First-principles data

Formula; Space group; Theory; Remark; B/G; Longitudinal sound velocity vL [km s⁻¹]; vt [km s⁻¹]; Average elastic wave velocity vm [km s⁻¹]; ΘD [K]; Minimum lattice thermal conductivity κ_min [W/m·K]
AlF6In; R-3; r2SCAN meta-GGA; -; 0.78; 4.36; 3.00; 3.26; 419; 1.1
AsBiOSr4; I4mm; r2SCAN+rVV10; -; 1.47; 4.03; 2.41; 2.67; 257; 0.52
RuTe4W2; P1; r2SCAN+rVV10; -; 1.80; 3.01; 1.70; 1.89; 192; 0.41
GaHf3Sb2Ti3; P-62m; r2SCAN meta-GGA; metallic, and in good metals electrons carry most of the heat; 1.83; 4.86; 2.73; 3.04; 336; 0.79